Calculated properties

rev-vdW-DF2 run on adsorbed AlH(CH3) on Al-terminated Al3Ta(110) carrying 17.2 pre-adsorbed F per nm², slab area 1.4 × 10⁻¹⁴ cm² per cell (remark: the surface itself rearranges; the layer rearranges into a lower form than its reference; an adsorbed state may be short-lived; the layer has a lower arrangement that the search missed; may include a further rebuilding of the surface; the layer is metastable) finished: shortest Al–Ta bond length between adsorbate and surface = 2.88 Å, shortest adsorbate-surface Al-Al bond length = 2.90 Å, shortest H–Al bond length between adsorbate and surface = 1.80 Å, shortest H–Ta bond length between adsorbate and surface = 1.85 Å, d(Al–C) in the adsorbate = 1.97 Å, d(C–H) in the adsorbate = 1.10 Å